According to RPBE ΔSCF on r2SCAN+rVV10 geometries, an N atom (bonded to 2 C and Ta; N-C 1.45 to 1.46 Å, N-Ta 1.98 Å) of intact adsorbed Ta(NMe2)5 on CoSi2(111) (bare, Si-Co-Si termination) (adsorption density 0.91 nm⁻²) (remark: not checked against measurements; at best metastable, as a reacted form is lower; the hole is probably overscreened in this small cell; a charge-transfer final state, so the main line may lie higher) has a core-level N 1s binding-energy shift (relative to N bonded to 2 C and Ta in gaseous Ta(NMe2)5, 1.45, 1.45 and 1.98 Å from its heavy neighbours, after adding the adsorbate-free surface's work function) of 1.04 eV.
According to PBEsol ΔSCF on r2SCAN+rVV10 geometries, an N atom (in C4H10N; bonded to 2 C, and to Si of the surface) of reacted SiH2(NEt2)2 (split into C4H12NSi (on O) and C4H10N (on Si)) on dried non-crystalline SiO2 with strained, surface-exposed Si and free OH at an areal density of 1.4 nm⁻² (adsorption density 0.69 nm⁻²) (remark: not checked against measurements; one small patch, and a learned potential made the glass; the surface is metastable, as it has a lower form; other products may be lower) has a core-level N 1s binding-energy shift (relative to N bonded to 2 C and Si in gaseous SiH2(NEt2)2) of 0.34 eV.